Calculated properties

crystal  case  method  remark  result
am-InGaZnO4  O atom (neighbours Ga at 1.95 Å (which has 3 O), Ga at 1.96 Å (5 O), In at 2.06 Å (4 O); 2.37 Å from the defect) at an O vacancy (charge 0; the missing O was bonded to 2 In, 1 Ga and 1 Zn; nearest metals Ga at 1.4 Å, In at 2.0 Å, Zn at 2.5 Å, In at 2.7 Å and Zn at 3.2 Å)  r2SCAN ΔSCF  not checked against measurements; a learned potential made the glass  core-level O 1s binding-energy shift (relative to its element's mean in the defect-free film) -0.19 eV
amorphous SiO2 with 4.1 Si-CH3 per nm²  O atom (in O4Ru; bonded to Ru, and to Si of the surface) of reacted RuO4 (turned into CH3O4Ru (with CH3 from the slab, on Si)), coverage 0.69 per nm²  r2SCAN ΔSCF on r2SCAN+rVV10 geometries  not checked against measurements; one small patch, and a learned potential made the glass; other products may be lower  core-level O 1s binding-energy shift (relative to O bonded to Ru in gaseous RuO4) -2.33 eV; initial-state part of the O 1s shift (relative to O bonded to Ru in gaseous RuO4) -2.11 eV; final-state (screening) part of the O 1s shift (relative to O bonded to Ru in gaseous RuO4) -0.22 eV